Simulation summary

Crystal; System; Theory; Remark; Coverage-averaged reaction energy, 0 → this coverage [eV]; Mean ΔE_rxn from 0.9 nm⁻² up to this coverage [eV]
rearranged model of amorphous InGaZnO4 with OH termination in which chlorine replaces 1.7 OH groups per square nanometer; reaction OH(surface) + HCl(g) → Cl(surface) + H2O(g), 1.16 nm² surface cell; r2SCAN+rVV10; "not checked against measurements; one patch of a glass that a learned potential made"; -0.79; -0.69